Ti2O [P42/mnm, No. 136] was studied in GGA-PBEsol, where its average DOS within approximately ±0.2 eV of the Fermi level equals 0.631 states/eV per atom, its orientationally averaged unscreened plasma frequency equals 3.996 eV, its ab-plane unscreened plasma frequency equals 3.993 eV, its c-axis Drude plasma frequency equals 4.002 eV, its directionally averaged resistivity–mean free path product equals 11.02 10⁻¹⁶ Ω m² and its product of resistivity and electron mean free path in the ab plane equals 11.23 10⁻¹⁶ Ω m². Y3InN [Pm-3m] (+0.75% biaxial strain in the (001) plane) was studied in AM05, where its average DOS within approximately ±0.2 eV of the Fermi level equals 0.386 states/eV per atom, its elastic strain energy equals 1.582 meV atom⁻¹ and its mean in-plane stress σ∥ (positive = tensile) equals 1.506 GPa. Within HISS, InGeTe2 [R-3m, No. 166] is found to have an average DOS within approximately ±0.2 eV of the Fermi level of 0.331 states/eV per atom and an average vF of 8.903 10⁵ m/s. Within HSE, V3RuN [Pm-3m, No. 221] is found to have an average DOS within approximately ±0.2 eV of the Fermi level of 0.603 states/eV per atom. CoNiSi2 [P4mm, No. 99] (using the PtNiSi2 cell parameters) was studied in PBEsol+SOC, where its average DOS within approximately ±0.2 eV of the Fermi level equals 0.615 states/eV per atom, its largest atomic spin magnetic moment equals 0.339 Bohr magnetons and its maximum magnitude of the site-projected orbital moment equals 0.031 Bohr magnetons. Within SCAN, Hf2NbAl [P4/mmm] is found to have an average DOS within approximately ±0.2 eV of the Fermi level of 1.074 states/eV per atom and an average vF of 3.082 10⁵ m/s. Within GGA-PBEsol, ordered PtIn0.2Al0.8 [P4/mmm, No. 123] (using the Rh5InAl4 cell parameters) is found to have an average DOS within approximately ±0.2 eV of the Fermi level of 0.305 states/eV per atom. Cu3Sb [P63/mmc] was studied in MS1, where its average DOS within approximately ±0.2 eV of the Fermi level equals 0.252 states/eV per atom. Mn3Pb [Fm-3m] (on the lattice of Mn3Ge) was studied in LDA (remark: doubtful), where its average DOS within approximately ±0.2 eV of the Fermi level equals 0.822 states/eV per atom, its average vF equals 1.864 10⁵ m/s, its electron spin polarization in an energy window around EF equals 79.24 % and its largest atomic spin magnetic moment equals 2.605 Bohr magnetons. Co2NiZnN [P4/mmm, No. 123] was studied in GGA-PBEsol, where its average DOS within approximately ±0.2 eV of the Fermi level equals 0.935 states/eV per atom, its electron spin polarization in an energy window around EF equals -4.70 %, its Hill-averaged shear modulus GH equals 87.69 GPa, its VRH Young's modulus equals 232.9 GPa, its elastic stiffness constant C11 equals 381.8 GPa and its elastic stiffness constant C12 equals 139.0 GPa. Within WC, La2AgCd3 [P-6m2] (at 1.5 GPa) is found to have an average DOS within approximately ±0.2 eV of the Fermi level of 0.719 states/eV per atom. Within HSEsol+SOC, Y2Ni2Te [P-6m2, No. 187] is found to have an average DOS within approximately ±0.2 eV of the Fermi level of 0.714 states/eV per atom. Within HISS+SOC, eta-AuSn4 [Ccce, No. 68] ((010) biaxial strain, ε = -0.8%) is found to have an average DOS within approximately ±0.2 eV of the Fermi level of 0.358 states/eV per atom, an elastic strain energy of 0.931 meV atom⁻¹ and a mean in-plane stress σ∥ (positive = tensile) of -0.773 GPa. Within HSEsol, ZrTe2 [R-3m, No. 166] (4.5 GPa) is found to have an average DOS within approximately ±0.2 eV of the Fermi level of 0.220 states/eV per atom and an average vF of 6.404 10⁵ m/s. Within GGA-PBEsol, HfMo3C4 [Cmmm, No. 65] is found to have an average DOS within approximately ±0.2 eV of the Fermi level of 0.527 states/eV per atom, a Hill-averaged shear modulus GH of 191.5 GPa, a VRH Young's modulus of 481.4 GPa, a νH of 0.257, an isotropic aggregate VP of 7.619 km/s and an isotropic aggregate VS of 4.357 km/s. Within HSE, Sc4Co [I4/m, No. 87] is found to have an average DOS within approximately ±0.2 eV of the Fermi level of 0.812 states/eV per atom, an elastic stiffness constant C11 of 99.64 GPa, an elastic stiffness constant C12 of 56.85 GPa, an elastic stiffness constant C13 of 48.72 GPa, an elastic stiffness constant C33 of 115.0 GPa and an elastic stiffness constant C44 of 43.06 GPa. Cu2SnS3 [Imm2] (at 3 GPa) was studied in r2SCAN+SOC, where its average DOS within approximately ±0.2 eV of the Fermi level equals 0.034 states/eV per atom. Ni5Sn [Cmmm, No. 65] was studied in r²SCAN, where its average DOS within approximately ±0.2 eV of the Fermi level equals 0.965 states/eV per atom, its electron spin polarization in an energy window around EF equals -60.13 % and its largest atomic spin magnetic moment equals 0.517 Bohr magnetons. Within r²SCAN, MgRhZn [Amm2, No. 38] ((100) biaxial strain, ε = +2%) is found to have an average DOS within approximately ±0.2 eV of the Fermi level of 0.245 states/eV per atom, an elastic strain energy of 8.072 meV atom⁻¹ and a mean in-plane stress σ∥ (positive = tensile) of 4.227 GPa. HfMoC [P31m, No. 157] was studied in r²SCAN, where its average DOS within approximately ±0.2 eV of the Fermi level equals 0.533 states/eV per atom. CuZn2Ge [P63/mmc, No. 194] was studied in LDA+SOC, where its average DOS within approximately ±0.2 eV of the Fermi level equals 0.321 states/eV per atom. ZrZnAg2 [I-4m2, No. 119] was studied in WC, where its average DOS within approximately ±0.2 eV of the Fermi level equals 0.403 states/eV per atom and its average vF equals 4.604 10⁵ m/s. Within LDA, SnSi3 [P-6m2] (on the lattice of GeSi3) is found to have an average DOS within approximately ±0.2 eV of the Fermi level of 0.132 states/eV per atom. Within LDA, TiAu4 [I4/m] (-0.75% uniaxial strain along [100]) is found to have an average DOS within approximately ±0.2 eV of the Fermi level of 0.714 states/eV per atom.